Computed values

An interstitial fluorine atom in Mg17GaAl11 (Cm, No. 8) was studied in r2SCAN meta-GGA, where its binding energy (BE) of one additional F atom equals 4.23 eV, its volume change on inserting one F atom equals 11.5 Å^3 and its total magnetic moment of the cell with one extra F atom relative to the pristine cell equals 0.00 μB.
Ta2Nb5Ir (I4/mmm, No. 139) was studied in r2SCAN meta-GGA, where its bulk modulus K equals 210 GPa.
KCr3S5 (C2/m, No. 12) was studied in r2SCAN+rVV10, where its ρ equals 3.49 g/cm3, its formation energy with respect to competing phases equals -9 meV/atom and its cohesive energy (E_coh) equals 4.26 eV per atom.
Within r2SCAN meta-GGA, a neutral O vacancy in HfO2 (Pca21) (O-rich) is found to have a defect formation energy of 6.58 eV.
Within r2SCAN meta-GGA, Zr5Mo (C2/m, No. 12) is found to have a ρ of 7.00 g/cm3, a formation energy with respect to competing phases of 59 meV/atom, a cohesive energy (E_coh) of 5.65 eV per atom and a density of states at the Fermi energy of 1.18 per eV per atom.
CaAs2O6 (P-31m, No. 162) was studied in optB86b-vdW, where its magnetic moment per atom equals 0.00 μB per atom.
Within r2SCAN+rVV10, olivine-type CaMgGeO4 is found to have a ρ of 3.77 g/cm3, a formation energy with respect to competing phases of 5 meV/atom and a cohesive energy (E_coh) of 5.52 eV per atom.
Ag3(NO3)Se (P2_13, No. 198) was studied in r2SCAN+rVV10, where its V/N equals 15.9 A^3/atom.
Within r2SCAN+rVV10, Ni2CrTe3 (P3m1, No. 156) is found to have a calculated band gap of 0.00 eV.
SrZn2As2 (P-3m1, No. 164) was studied in r2SCAN+rVV10, where its elongation of the Wulff polyhedron equals 1.053, its Wulff shape flatness equals 1, its dominant facet family's share of the equilibrium crystal shape (ECS) area equals 87 %, its ⟨γ⟩_Wulff equals 0.58 J/m², its formation energy of a 5 nm nanoparticle equals -0.698 eV per atom and its particle sphericity from the Wulff construction equals 0.84.
BaP3 (P21/c) was studied in r2SCAN+rVV10, where its formation energy per atom equals -0.84 eV per atom.
Within r2SCAN meta-GGA, the Lu2Se (10-10) surface (P6_3/mmc, No. 194) is found to have a workfunction of 3.74 eV.
Within G0W0@r2SCAN, NaCa2IO6 (P21/c) is found to have a calculated Eg (G0W0) of 5.95 eV.
Within HSE06+D3, HgGa4As4Se (Cm, No. 8) is found to have a magnetic moment per atom of 0.00 μB per atom.
Within r2SCAN+rVV10, the BaTaS3 (11-20) surface (P6_3/mmc, No. 194) is found to have a surface energy of 0.50 J/m².
RuBe2 (P63/mmc) was studied in r2SCAN meta-GGA, where its bulk modulus K equals 209 GPa.